| compound | theory | remark | result |
|---|---|---|---|
| R-3m Bi2Te2Se(0001) on P-3m1 TiS2(0001) | r2SCAN+rVV10 | - | interfacial work of separation 0.26 J/m²; closest atomic contact across the interface 3.42 Å; interface dipole Δ -0.49 eV |
| cubic ZnGa2O4 (100)/hexagonal WN (10-12) interface | r2SCAN+rVV10 | carriers leaked into the film; this method missed its lab check | static εzz of the film (z along the normal) 10.5 |